Calculated properties

The (0001) surface of beta-Ge3N4 (space group P63/m) (7.7 Å film) was studied in HSE06@PBE, where its electron affinity equals 4.73 eV.
A (001) slab of low cristobalite (silica) (10.6 Å film) was studied in DFT-LDA, where its electron affinity equals 4.82 eV. As measured, SiO2 (phase not stated) has an electron affinity of 0.9 eV.
A sheet of Hf2TeSe3 (space group P-3m1) (1 layer) was studied in r2SCAN+rVV10, where its electron affinity equals 5.07 eV.
Within HSE06@PBE, a (10$\bar{1}$0) slab of BrClCs$_{2}$ (space group R$\bar{3}$m) (8.9 Å film) is found to have an electron affinity of 1.75 eV.
A (100) slab of Al$_{4}$N$_{5}$Y (space group C2/m) (17.4 Å film) was studied in r²SCAN, where its electron affinity equals 5.01 eV.
A (110) slab of ClCsITl (space group P4mm) (3.5 Å film) was studied in GGA-PBEsol, where its electron affinity equals 1.82 eV.
A (110) slab of 3C-silicon carbide (9.3 Å film, hydrogen-capped) was studied in DFT-LDA, where its electron affinity equals 3.28 eV.
Within vdW-DF-cx, the (001) surface of rutile SnO2 (space group P42/mnm) (8.0 Å film) is found to have an electron affinity of 5.87 eV. Measurements on SnO2 (P42/mnm) find an electron affinity of 4.9 eV.
Within GGA-PBEsol, a (0001) slab of A-type yttrium oxide (11.8 Å film) is found to have an electron affinity of 2.21 eV. Experiment gives Y2O3 (Ia-3) an electron affinity of 1.84 eV.
A (100) slab of β-AlGaO$_{3}$ (5.9 Å film) was studied in vdW-DF, where its electron affinity equals 3.99 eV.
A (110) slab of zinc-blende cadmium telluride (11.7 Å film) was studied in vdW-DF-C09, where its electron affinity equals 3.81 eV. Experiment gives CdTe (zinc blende, F-43m) an electron affinity of 4.3 eV.
Within vdW-DF-C09, a sheet of WMoSe4 (space group Cm) (1 layer) is found to have an electron affinity of 3.82 eV.